First-principles data

reaction InBr₃(CO)(g) + e⁻ → InBr₃(g) + CO⁺(g) + 2e⁻ by CCSD(T)//ωB97X-D3(BJ) (remark: not checked against measurements) -> thermodynamic energy threshold E_thr at 0 K 14.29 eV